{"compound": "Mg2HfZrO6", "space_group": "P4/mmm", "method": "PBEsol", "remark": "without LO-TO splitting", "ω_max(Γ) [1/cm]": 867}
{"compound": "Y3AlN4", "space_group": "Pm, no. 6", "method": "optB86b-vdW", "computed electronic band gap [eV]": 1.80}
{"compound": "Fe2CoMn", "space_group": "P4/mmm, no. 123", "method": "PBEsol", "remark": "doubtful", "DOS(E_F) [states/eV per atom]": 0.976, "spin polarisation in the vicinity of the Fermi level [%]": 25.58}
{"compound": "NaBiTi2O6", "space_group": "P4mm", "system": "at 4 GPa", "experiment": "Na0.5Bi0.5TiO3 (alloy, rhombohedral perovskite, R3c) at ambient pressure: density = 6.01 g/cm³ (ceramic, X-ray density, powder XRD Rietveld)", "method": "LDA", "lattice parameter a [Å]": 5.359, "unit cell dimension c [Å]": 3.942, "crystal density [g/cm³]": 6.214, "mean nearest-neighbour (NN) spacing [Å]": 1.952, "minimum first-shell distance around O [Å]": 1.772, "longest O–X distance (X = first-shell neighbor) [Å]": 1.920}